Computed values

Formula  Case  Method  Si-P distance (bond to the leaving group) [Å]
second intermediate in the aqueous cleavage of the Si-P bond of Si(OH)3-PH2 (a cluster model of phosphorus-doped silicon) by OH⁻  3 further explicit waters, etchant at 1 mol/L, associative path; at this point: with the bond broken and a new group on the center  B3LYP-D4/C-PCM  4.010
first intermediate in the aqueous cleavage of the Si-P bond of Si(OH)3-PH2 (a cluster model of phosphorus-doped silicon) by OH⁻  3 further explicit waters, etchant at 1 mol/L, associative path; at this point: adduct  B3LYP-D4/C-PCM  2.296